First-principles data

Formula & Method & Distance to the closest Ir atom at the foot of the step [Å] & Bader net atomic charge at the bottom of the step [e] & Absolute Hirshfeld spin moment at the foot of the step [μB] \\
\hline
a single Zn adatom at an A step (with a square microfacet) of Ir(111) & r²SCAN+rVV10 & 2.56 & 0.50 & 0.00 \\